compound & system & theory & remark & result \\
\hline
Cl-terminated Si(100)-(2×1), one Cl per surface dimer atom & reaction MoCl5 → MoCl4(Cl)* + Cl* (in which the surface's Si-Cl bond parts, with what it took from the surface in brackets), 10 Pa gas pressure, 1.18 nm² cell & transition-state theory on optB88-vdW//r²SCAN+rVV10 & r2SCAN+rVV10 missed its lab check on sticking probabilities & activation energy for reaction out of the adsorbed state from the Arrhenius equation at 250 °C 0.72 eV; common logarithm of the forward reaction rate coefficient (per second, from the adsorbed state) at 250 °C 4.2; log10(k_−1/s⁻¹) for the reverse step at 250 °C 4.9; log10 of forward reaction events per site per second at 250 °C, disregarding the reverse reaction -4.3 \\
methylated a-SiO$_2$ slab modeling SiOCH, bearing 2.8 Si-CH$_3$ groups and 1.4 OH groups per nm² & reaction O-H* + Si(NCO)4 → O-Si(NCO)3* + HNCO at a full inhibitor layer of (dimethylamino)trimethylsilane (bound by SiMe3(NMe2) + H* → SiC3H9* + C2H7N; 0.7 per nm²), 10 Pa gas pressure, 1.45 nm² cell & transition-state theory on optB88-vdW//r²SCAN+rVV10 & not checked against measurements; one patch of a glass that a learned potential made; the slab may have a lower form; with estimated vibrations & activation energy for reaction out of the adsorbed state from the Arrhenius equation at 250 °C 1.73 eV; common logarithm of the forward reaction rate coefficient (per second, from the adsorbed state) at 250 °C -5.6; log10(k_−1/s⁻¹) for the reverse step at 250 °C -4.6; Arrhenius-form activation energy for release of the gaseous product from the surface at 250 °C 0.35 eV; log10 of the rate coefficient for desorption of the gaseous product in s⁻¹ at 250 °C 11.9; base-10 logarithm of the reactive sticking coefficient, 250 °C -15.2 \\
a-HfO$_2$ with an OH site density of 6.7 sites/nm² & reaction O-H* + LaCp3 → O-La(C5H5)2* + CpH (LaCp3 = tris(cyclopentadienyl)lanthanum) at a full inhibitor layer of butanethiol (bound by BuSH + OH* → C4H9S* + H2O; 3.3 per nm²), 10 Pa gas pressure, 1.19 nm² cell & transition-state theory on r²SCAN+rVV10 & not checked against measurements; one patch of a glass that a learned potential made; the inhibitors move aside, over an unknown barrier; with estimated vibrations & activation energy for reaction out of the adsorbed state from the Arrhenius equation at 250 °C 1.88 eV; log10 of the pre-exponential factor for the reaction from the adsorbed state in s⁻¹ at 250 °C 13.1; common logarithm of the forward reaction rate coefficient (per second, from the adsorbed state) at 250 °C -5.0; log10(k_−1/s⁻¹) for the reverse step at 250 °C 9.8; base-10 logarithm of the reactive sticking coefficient, 250 °C -12.5 \\
clean TiN(100) surface & reaction MoO2Br2 → MoO2Br* + Br* at a full inhibitor layer of acetylacetone (enol) (bound by Hacac → C5H7O2* + ½ H2; 3.4 per nm²), less one molecule per cell,, 10 Pa gas pressure, 1.78 nm² cell & transition-state theory on optB88-vdW//r²SCAN+rVV10 & not checked against measurements; from a constrained structure, not a true saddle; the adsorbed precursor is ionized, so this holds only at about one per cell; the top may be a constrained point on the way into the layer; with estimated vibrations & activation energy for reaction out of the adsorbed state from the Arrhenius equation at 400 °C 0.20 eV; common logarithm of the forward reaction rate coefficient (per second, from the adsorbed state) at 400 °C 10.0 \\
bare Ru(0001) & reaction Ru(EtCp)2 → C14H17Ru* + H* (by C-H scission; Ru(EtCp)2 = bis(ethylcyclopentadienyl)ruthenium) at a full inhibitor layer of p-toluidine (bound by toluidine → C7H8N* + ½ H2; 1.9 per nm²), less one molecule per cell,, 1.57 nm² cell, gas at 10 Pa & transition-state theory on rev-vdW-DF2//r²SCAN+rVV10 & not checked against measurements; a higher saddle may lie on the way; with estimated vibrations & activation energy for reaction out of the adsorbed state from the Arrhenius equation at 250 °C 1.09 eV; common logarithm of the forward reaction rate coefficient (per second, from the adsorbed state) at 250 °C 2.6; log10(k_−1/s⁻¹) for the reverse step at 250 °C 5.2; base-10 logarithm of the reactive sticking coefficient, 250 °C 0.0 \\
Si$_{0.5}$Ge$_{0.5}$(100) with OH on each dimer's Si and H on its Ge, on alternate sides of the row & reaction O-[C3H9Si]* + Hf(NMe2)4 → O-Hf(NMe2)3* + [C3H9Si]NMe2 (Hf(NMe2)4 = tetrakis(dimethylamido)hafnium) at a full inhibitor layer of (dimethylamino)trimethylsilane (bound by SiMe3(NMe2) + H* → SiC3H9* + C2H7N; 3.3 per nm²), 10 Pa gas pressure, 1.22 nm² cell & transition-state theory on r²SCAN+rVV10 & not checked against measurements; from a constrained structure, not a true saddle; one random arrangement of the alloy; with estimated vibrations & activation energy for reaction out of the adsorbed state from the Arrhenius equation at 250 °C 3.24 eV; log10 of the pre-exponential factor for the reaction from the adsorbed state in s⁻¹ at 250 °C 8.8; common logarithm of the forward reaction rate coefficient (per second, from the adsorbed state) at 250 °C -22.4; base-10 logarithm of the reactive sticking coefficient, 250 °C -36.7 \\
a-MoO$_3$ surface (4.1 OH nm⁻²) representing the native oxide of molybdenum & reaction O-H* + Ru(tmm)(CO)3 → O-Ru(CO)3(tmm·H)* (Ru(tmm)(CO)3 = tricarbonyl(trimethylenemethane)ruthenium) at a full inhibitor layer of bis(dimethylamino)dimethylsilane (bound by SiMe2(NMe2)2 + H* → SiC4H12N* + C2H7N; 2.0 per nm²), less one molecule per cell,, 10 Pa gas pressure, 1.46 nm² cell & transition-state theory on HSE06-D3(BJ)//r²SCAN+rVV10 & not checked against measurements; an unconfirmed saddle; one patch of a glass that a learned potential made; with estimated vibrations & activation energy for reaction out of the adsorbed state from the Arrhenius equation at 250 °C 1.31 eV; common logarithm of the forward reaction rate coefficient (per second, from the adsorbed state) at 250 °C -0.4; log10(k_−1/s⁻¹) for the reverse step at 250 °C -2.7; base-10 logarithm of the reactive sticking coefficient, 250 °C -9.6 \\
clean Mo(110) surface & reaction [C4H12O3Si]* + Mo(CO)6 → [C4H12O3Si]Mo(CO)5* + CO at a full inhibitor layer of butyltrihydroxysilane (bound by Si(nBu)(OH)3 → SiC4H11O3* + ½ H2; 5.2 per nm²), 10 Pa gas pressure, 1.54 nm² cell & transition-state theory on optB88-vdW//r²SCAN+rVV10 & not checked against measurements; from a constrained structure, not a true saddle; the reference layer relaxed to a lower form; with estimated vibrations & activation energy for reaction out of the adsorbed state from the Arrhenius equation at 250 °C 4.75 eV; common logarithm of the forward reaction rate coefficient (per second, from the adsorbed state) at 250 °C -36.8; base-10 logarithm of the reactive sticking coefficient, 250 °C -49.1 \\
bare Ir(111) & reaction MoO2Cl2 → MoO2Cl* + Cl* at a full inhibitor layer of butanethiol (bound by BuSH → C4H9S* + ½ H2; 5.7 per nm²), less one molecule per cell,, 1.59 nm² cell, gas at 10 Pa & transition-state theory on r²SCAN+rVV10 & not checked against measurements; from a constrained structure, not a true saddle; the adsorbed precursor is ionized, so this holds only at about one per cell; the top may be a constrained point on the way into the layer; with estimated vibrations & activation energy for reaction out of the adsorbed state from the Arrhenius equation at 400 °C 0.69 eV; log10 of the pre-exponential factor for the reaction from the adsorbed state in s⁻¹ at 400 °C 12.2; common logarithm of the forward reaction rate coefficient (per second, from the adsorbed state) at 400 °C 7.0; log10 of forward reaction events per site per second at 400 °C, disregarding the reverse reaction 1.9 \\
bare Cu(111) & reaction CoCp(CO)2 → Co(CO)2* + C5H5* (CoCp(CO)2 = dicarbonyl(cyclopentadienyl)cobalt) at a full inhibitor layer of aniline (bound by aniline → C6H6N* + ½ H2; 5.4 per nm²), 1.48 nm² cell, gas at 10 Pa & transition-state theory on optB88-vdW//r²SCAN+rVV10 & not checked against measurements; a surface atom is drawn up, over an unknown barrier; from a constrained structure, not a true saddle; its electronic state is in doubt; with estimated vibrations & activation energy for reaction out of the adsorbed state from the Arrhenius equation at 250 °C 2.79 eV; common logarithm of the forward reaction rate coefficient (per second, from the adsorbed state) at 250 °C -14.3; base-10 logarithm of the reactive sticking coefficient, 250 °C -27.5 \\
bare Pt(111) & reaction Ru(acac)3 → Ru(acac)2* + acac* (Ru(acac)3 = tris(acetylacetonato)ruthenium), 1.67 nm² cell, gas at 10 Pa & transition-state theory on optB88-vdW//r²SCAN+rVV10 & r2SCAN+rVV10 missed its lab check on sticking probabilities; a higher saddle may lie on the way; its electronic state is in doubt; the adsorbed molecule has a nearly broken bond; the saddle may be that of another motion & activation energy for reaction out of the adsorbed state from the Arrhenius equation at 250 °C 0.91 eV; common logarithm of the forward reaction rate coefficient (per second, from the adsorbed state) at 250 °C 3.4; log10 of forward reaction events per site per second at 250 °C, disregarding the reverse reaction 3.3 \\
bare c-TaN(100) (distorted) & reaction Ru(dmbd)(CO)3 → C9H9O3Ru* + H* (by C-H scission, on the surface's metal atoms; Ru(dmbd)(CO)3 = tricarbonyl(2,3-dimethylbutadiene)ruthenium), 10 Pa gas pressure, 1.54 nm² cell & transition-state theory on r²SCAN+rVV10 & this method missed its lab check on sticking probabilities; a structure isn't fully relaxed; includes a rearrangement of the surface; its electronic state is in doubt; other bonds change too; the adsorbed molecule has a nearly broken bond; the ideal slab's distortion is peculiar to this cell; with estimated vibrations & activation energy for reaction out of the adsorbed state from the Arrhenius equation at 250 °C 1.22 eV; log10 of the pre-exponential factor for the reaction from the adsorbed state in s⁻¹ at 250 °C 13.6; common logarithm of the forward reaction rate coefficient (per second, from the adsorbed state) at 250 °C 1.8 \\
clean Co(0001) surface & reaction Ru(EtCp)2 → Ru(EtCp)* + EtCp* (Ru(EtCp)2 = bis(ethylcyclopentadienyl)ruthenium) at a full inhibitor layer of butylphosphonic acid (bound by BuPO3H2 → PC4H10O3* + ½ H2; 5.4 per nm²), 10 Pa gas pressure, 1.47 nm² cell & transition-state theory on rev-vdW-DF2//r²SCAN+rVV10 & not checked against measurements; a surface atom is drawn up, over an unknown barrier; from a constrained structure, not a true saddle; the top may be a constrained point on the way into the layer; with estimated vibrations & activation energy for reaction out of the adsorbed state from the Arrhenius equation at 250 °C 4.92 eV; common logarithm of the forward reaction rate coefficient (per second, from the adsorbed state) at 250 °C -34.3; base-10 logarithm of the reactive sticking coefficient, 250 °C -49.4 \\
β-Si$_3$N$_4$(0001) (surface coverage per nm²: 6.0 Cl, 6.0 NH) & reaction Cl* + Hf(NMe2)4 → NMe2* + HfCl(NMe2)3 (Hf(NMe2)4 = tetrakis(dimethylamido)hafnium), 10 Pa gas pressure, 1.50 nm² cell & transition-state theory on optB88-vdW//r²SCAN+rVV10 & r2SCAN+rVV10 missed its lab check on sticking probabilities & activation energy for reaction out of the adsorbed state from the Arrhenius equation at 250 °C 2.07 eV; common logarithm of the forward reaction rate coefficient (per second, from the adsorbed state) at 250 °C -11.3; log10(k_−1/s⁻¹) for the reverse step at 250 °C -17.4; base-10 logarithm of the reactive sticking coefficient, 250 °C -23.9 \\
Cu2O(100) with 5.6 bridging OH per nm² (a model of copper's native oxide), carrying the product of Ru(C6H6)(chd) → C12H13Ru* + H* (by C-H scission, and then H2O leaves to the gas, taking the surface's OH with it) & reaction Ru(chd)(C6H5)* + H2 → Ru(C6H5)(H2)* + chd (with the co-reactant's H-H bond parted), 10 Pa gas pressure, 1.43 nm² cell & transition-state theory on optB88-vdW//r²SCAN+rVV10 & not checked against measurements; a higher saddle may lie on the way; a lower path may exist; an unconfirmed saddle; the precursor's own reaction is doubtful; the saddle may be that of another motion; with estimated vibrations & activation energy for reaction out of the adsorbed state from the Arrhenius equation at 250 °C 1.15 eV; common logarithm of the forward reaction rate coefficient (per second, from the adsorbed state) at 250 °C 1.1; log10(k_−1/s⁻¹) for the reverse step at 250 °C 6.9; base-10 logarithm of the reactive sticking coefficient, 250 °C -11.8 \\
clean W(110) surface & reaction MoO2Cl2 → MoO2Cl2* (between the inhibitors) at a full inhibitor layer of butanethiol (bound by BuSH → C4H9S* + ½ H2; 6.1 per nm²), less one molecule per cell,, 10 Pa gas pressure, 1.48 nm² cell & transition-state theory on optB88-vdW//r²SCAN+rVV10 & not checked against measurements; from a constrained structure, not a true saddle; the adsorbed precursor is ionized, so this holds only at about one per cell; the inhibitors move aside, over an unknown barrier; the reference layer relaxed to a lower form; the top may be a constrained point on the way into the layer; with estimated vibrations & activation energy for reaction out of the adsorbed state from the Arrhenius equation at 400 °C 0.33 eV; common logarithm of the forward reaction rate coefficient (per second, from the adsorbed state) at 400 °C 9.7 \\
amorphous InGaZnO4 with 6.9 OH per nm² & reaction O-H* + Hf(NEtMe)4 → O-Hf(NEtMe)3* + HNEtMe (Hf(NEtMe)4 = tetrakis(ethylmethylamido)hafnium), 2.33 nm² cell, gas at 10 Pa & transition-state theory on r²SCAN+rVV10 & this method missed its lab check on sticking probabilities; includes a rearrangement of the surface; one patch of a glass that a learned potential made; other bonds change too; the adsorbed molecule has a nearly broken bond; the slab has a lower form & activation energy for reaction out of the adsorbed state from the Arrhenius equation at 250 °C 0.03 eV; log10 of the pre-exponential factor for the reaction from the adsorbed state in s⁻¹ at 250 °C 12.8; common logarithm of the forward reaction rate coefficient (per second, from the adsorbed state) at 250 °C 12.5 \\
clean NiAl(110) surface & reaction MoO2Cl2 → MoO2Cl* + Cl* at a full inhibitor layer of butanethiol (bound by BuSH → C4H9S* + ½ H2; 6.5 per nm²), 10 Pa gas pressure, 0.92 nm² cell & transition-state theory on r²SCAN+rVV10 & not checked against measurements; an inhibitor lifts off the surface, over an unknown barrier; from a constrained structure, not a true saddle; includes a rearrangement of the surface; the inhibitors move aside, over an unknown barrier; the top may be a constrained point on the way into the layer; with estimated vibrations & activation energy for reaction out of the adsorbed state from the Arrhenius equation at 400 °C 1.16 eV; log10 of the pre-exponential factor for the reaction from the adsorbed state in s⁻¹ at 400 °C 11.2; common logarithm of the forward reaction rate coefficient (per second, from the adsorbed state) at 400 °C 2.6; log10 of forward reaction events per site per second at 400 °C, disregarding the reverse reaction -6.2 \\
hydroxylated monoclinic ZrO2(-111), with 4.5 bridging OH per nm², carrying the product of O-H* + Ru(dmpd)2 → O-Ru(dmpd)* + Hdmpd & reaction Ru(dmpd)* + H2 → RuH(dmpd)* + H* (with that H on an atom that held the fragment), 10 Pa gas pressure, 1.33 nm² cell & transition-state theory on ωB97M-V//r²SCAN+rVV10 & not checked against measurements; includes a rearrangement of the surface; the precursor's own reaction is doubtful & activation energy for reaction out of the adsorbed state from the Arrhenius equation at 250 °C 0.82 eV; common logarithm of the forward reaction rate coefficient (per second, from the adsorbed state) at 250 °C 5.9; log10 of forward reaction events per site per second at 250 °C, disregarding the reverse reaction -0.9 \\
unpassivated (010)-oriented NiSi (Pnma axes, with b the smallest lattice constant) & reaction Hf(NMe2)4 → C8H23HfN4* + H* (by C-H scission; Hf(NMe2)4 = tetrakis(dimethylamido)hafnium), 10 Pa gas pressure, 1.13 nm² cell & transition-state theory on r²SCAN+rVV10 & this method missed its lab check on sticking probabilities; crowded by its periodic images; the slab has a lower form; with estimated vibrations & activation energy for reaction out of the adsorbed state from the Arrhenius equation at 250 °C 1.10 eV; log10 of the pre-exponential factor for the reaction from the adsorbed state in s⁻¹ at 250 °C 12.4; common logarithm of the forward reaction rate coefficient (per second, from the adsorbed state) at 250 °C 1.8; log10(k_−1/s⁻¹) for the reverse step at 250 °C 8.6; base-10 logarithm of the reactive sticking coefficient, 250 °C 0.0 \\
non-crystalline Al$_2$O$_3$ with an areal fluorine density of 7.2 atoms nm⁻² & reaction F* + MoCl5 → Cl* + MoFCl4 at a full inhibitor layer of aniline (bound by aniline → aniline*; 0.9 per nm²), 10 Pa gas pressure, 1.11 nm² cell & transition-state theory on HSE06-D3(BJ)//r²SCAN+rVV10 & not checked against measurements; from a constrained structure, not a true saddle; one patch of a glass that a learned potential made; the products lie above the transition state; the slab has a lower form; with estimated vibrations & activation energy for reaction out of the adsorbed state from the Arrhenius equation at 400 °C 0.74 eV; common logarithm of the forward reaction rate coefficient (per second, from the adsorbed state) at 400 °C 7.7; base-10 logarithm of the reactive sticking coefficient, 400 °C -3.1 \\
amorphous TiO$_2$ (4.1 OH per nm²) after chemisorption of Ru(C$_6$H$_6$)(chd) as O-Ru(C$_6$H$_6$)(chd·H)* at O-H* sites, with no ligand released & reaction Ru(C6H6)(chd·H)* + H2 → RuH(C6H6)* + chd·H2, 10 Pa gas pressure, 1.46 nm² cell & transition-state theory on optB88-vdW//r²SCAN+rVV10 & not checked against measurements; a lower path may exist; one patch of a glass that a learned potential made & activation energy for reaction out of the adsorbed state from the Arrhenius equation at 250 °C 1.07 eV; common logarithm of the forward reaction rate coefficient (per second, from the adsorbed state) at 250 °C 2.7; log10(k_−1/s⁻¹) for the reverse step at 250 °C 9.2; base-10 logarithm of the reactive sticking coefficient, 250 °C -9.9 \\
wurtzite CoO(0001) with 5.7 bridging OH per nm² (a model of cobalt's native oxide) & reaction O-[C3H9Si]* + HfCl4 → O-HfCl3* + [C3H9Si]Cl at a full inhibitor layer of (dimethylamino)trimethylsilane (bound by SiMe3(NMe2) + H* → SiC3H9* + C2H7N; 2.8 per nm²), 1.40 nm² cell, gas at 10 Pa & transition-state theory on rev-vdW-DF2//r²SCAN+rVV10 & not checked against measurements; this method nearly closes the oxide's gap; with estimated vibrations & activation energy for reaction out of the adsorbed state from the Arrhenius equation at 250 °C 1.30 eV; common logarithm of the forward reaction rate coefficient (per second, from the adsorbed state) at 250 °C -2.5; base-10 logarithm of the reactive sticking coefficient, 250 °C -17.3 \\